DFT results

Task: estimate the ωB97X-D3(BJ) result for the product complex of the gas-phase protolysis NbCp(CO)4 + HI → NbI(CO)4 + CpH (singlet).
Answer: scissile Nb–C bond distance 2.28 Å, Nb–C Mayer BO (bond cleaved in the reaction) 2.27, scissile H–I bond distance 4.84 Å, H–I Mayer BO (bond cleaved in the reaction) 0.00, d(Nb–I) for the bond formed by the reaction 2.80 Å and Nb-I MBO (bond formed on reaction) 1.02

Task: estimate the ωB97X-D3(BJ) result for the gas-phase ligand exchange NbH3Cp2 + Al(CH3)3 → NbH3(CH3)Cp + Al(CH3)2Cp.
Answer: Nb–C bond distance (reacting bond, first reactant) 2.37 Å, Mayer bond order (MBO) of the reactive Nb–C bond in the first reactant 2.02, Hirshfeld atomic charge on niobium in reactant 1 0.41 e, R_Al–C (reacting bond in reactant 2) 1.96 Å, Al–C Mayer bond order in the second reactant (reacting bond) 1.05 and Hirshfeld charge of the aluminum atom in the second reactant 0.59 e